Task: estimate the HISS result for a nanosheet of TeSe2 [#166] (N = 5 layers).
Answer: ionization potential 5.94 eV

Task: estimate the r2SCAN result for a hafnium-on-niobium substitution (Hf_Nb) in NbVF6 [#225] (on 1 of 4 sublattice sites) (remark: not the ground state; doubtful).
Answer: substitutional energy -4.35 eV

Q: What does r2SCAN give for a lutetium-on-cadmium substitution (LuCd) in monteponite (CdO) (on 1 of 16 sublattice sites)?
A: The average DOS within approximately ±0.4 eV of the Fermi level is 0.038 states/eV per atom.

Q: What does HSE06 give for BaAg2AlSe4 [I222] (remark: doubtful: it includes the strain energy of another functional's geometry)?
A: The formation energy from the elements is -0.97 eV per atom.

Q: What does r2SCAN give for a neutral tin antisite on the magnesium site (SnMg) (5-fold site) in SrMg2Sn2 [#129] (supercell of 30 atoms)?
A: The average DOS within approximately ±0.4 eV of the Fermi level is 0.214 states/eV per atom.

Task: estimate the r2SCAN result for a nickel-on-zinc substitution (NiZn) (site 2 of 2) in 4H-ZnS (on 1 of 16 sublattice sites).
Answer: unit-cell parameter a 3.804 Å, c 12.42 Å, ⟨d⟩ from the doped site to its 4 NNs 2.278 Å and relative change in volume per atom -0.674 %

Task: estimate the PBEsol result for a Nb4SnC2S(11-20) slab [#187] (slab thickness = 6.5 Å).
Answer: surface energy 2.30 J/m^2

Q: What does LDA give for a neutral phosphorus antisite on the gallium site (PGa) (next to 4 P) in Ga6P4SbAs [#21] (48-atom host supercell, chemical potentials taken from the elemental phases) (remark: doubtful: it includes the strain energy of another functional's geometry)?
A: The defect formation enthalpy ΔH_f is 2.44 eV.

Task: estimate the HSE06 result for a hafnium-on-scandium substitution (HfSc) (site 2 of 3) in Sc5Si6 [#10] (on 1 of 20 sublattice sites) (remark: doubtful: it includes the strain energy of another functional's geometry).
Answer: substitutional energy 0.09 eV

Q: What does PBEsol+D3(BJ) give for the (110) surface of Hg2STe [I-42d] (8.8 Å film)?
A: The E_vac − E_CBM is 4.41 eV.

Task: estimate the rev-vdW-DF2 result for the (10-10) surface of Sc3Rh4Cu [R-3m] (3.8 Å film).
Answer: WF 3.93 eV

Q: What does vdW-DF2 give for a nanosheet of Bi5SbS2Te7 [#8] (1L)?
A: The ionization potential is 5.75 eV.

Q: What does HSE06 give for a neutral As vacancy (site 1 of 2) in Ga2PAs [Pmc21] (32-atom cell, from the pure elements) (remark: doubtful: it includes the strain energy of another functional's geometry)?
A: The defect formation enthalpy ΔH_f is 3.58 eV.

Q: What does PBEsol give for Cd2ZnSeSTe [#8]?
A: The alloy formation enthalpy from the P3m1 parent compounds Cd2ZnS2Te and Cd2ZnSe2Te is 0.708 meV atom⁻¹.

Task: estimate the HSE06 result for NiSn4Sb5 [Fmmm].
Answer: calculated band gap 0.00 eV

Task: estimate the MACE-MPA-0 (machine-learned potential) result for Ac4O4Br3Cl [#107].
Answer: polycrystalline shear wave velocity 1.978 km/s and elastic Debye temperature θ_D 231.0 K